Calculated properties

Task: estimate the HSE result for a neutral Ti vacancy in TiTaCo2Al4 (Pmm2) (32-atom cell).
Answer: density of states within about 0.4 eV of the Fermi level 0.391 states/eV per atom

Task: estimate the v2-sregTM result for neutral Rh on the Au site (5-fold site) in tetragonal La2RhAu3Zn4 (P-4m2) (30 atoms per supercell).
Answer: density of states within about 0.4 eV of the Fermi level 0.601 states/eV per atom

Q: What does HSE give for neutral Cr on the W site (site 2 of 3) in trigonal W3CrCN3 (P3m1) (32 atoms per supercell)?
A: The density of states within about 0.4 eV of the Fermi level is 0.428 states/eV per atom.

Task: estimate the mBEEF result for Y4SnN2S (P-6m2).
Answer: density of states within about 0.4 eV of the Fermi level 0.322 states/eV per atom

Q: What does r²SCAN give for a neutral native Ba interstitial in rhombohedral Ba2Pt6BSb (R-3m) (30 atoms per supercell)?
A: The density of states within about 0.4 eV of the Fermi level is 0.363 states/eV per atom.

Q: What does HSE give for a neutral vacant C site (site 1 of 4) in monoclinic NbTi5C6 (P2/m) (24 atoms per supercell)?
A: The density of states within about 0.4 eV of the Fermi level is 0.213 states/eV per atom.

Task: estimate the r2SCAN+SOC result for a neutral vacant Ba site (16-fold site) in hexagonal Ba4SrGaAl5 (P-6m2) (44 atoms per supercell).
Answer: density of states within about 0.4 eV of the Fermi level 0.643 states/eV per atom

Task: estimate the r²SCAN result for substitutional Cu on the Ir site (site 2 of 5) in trigonal Ru9Ir5 (P3m1) (x_Cu = 6.67%).
Answer: density of states within about 0.4 eV of the Fermi level 0.874 states/eV per atom

Task: estimate the HISS result for a neutral vacant C site in cubic Sc3SiC (Pm-3m) (35 atoms per supercell).
Answer: density of states within about 0.4 eV of the Fermi level 0.508 states/eV per atom

Q: What does r2SCAN+SOC give for neutral Pt on the Ge site (3-fold site) in orthorhombic La3Pt2Pd2Ge4 (Immm) (33 atoms per supercell)?
A: The density of states within about 0.4 eV of the Fermi level is 0.608 states/eV per atom.

Q: What does HSE give for ZrTiMo2C4 (P-1)?
A: The density of states within about 0.4 eV of the Fermi level is 0.242 states/eV per atom.

Task: estimate the GGA-PBEsol result for a neutral vacant Se site (site 1 of 2) in tetragonal La5PSe4 (I4/mmm) (30 atoms per supercell).
Answer: density of states within about 0.4 eV of the Fermi level 0.591 states/eV per atom